Computed values

Task: estimate the r2SCAN+SOC result for the (110) surface of CeAgCd$_2$ in Fm$\bar{3}$m, #225 (5.0 Å thin film) (remark: doubtful: it includes the strain energy of another functional's geometry).
Answer: surface energy 0.7 J/m2

Task: estimate the r2SCAN+SOC result for the (110) surface of CaAgGa$_4$ in C2/m, #12 (15.3 Å thin film).
Answer: density of states within about 0.2 eV of the Fermi level 0.350 states/eV per atom

Q: What does r2SCAN give for a neutral Pd vacancy in MnPdO4 in P21/c (36-atom cell) (remark: doubtful: the moment doesn't fit the electron count, so bands are partly filled on this k-mesh)?
A: The net spin moment of the cell is 0.835 μB and the largest spin moment on one atom is 2.480 μB.

Q: What does PBEsol give for a Si$_{P}$ center (3-fold site) in In$_3$B$_2$P$_2$As$_3$ in Cm, #8 (1 in every 6 substituted) (remark: doubtful: it relaxed to a cell whose proportions differ from the given one's by over 8%)?
A: The density of states within about 0.4 eV of the Fermi level is 0.125 states/eV per atom.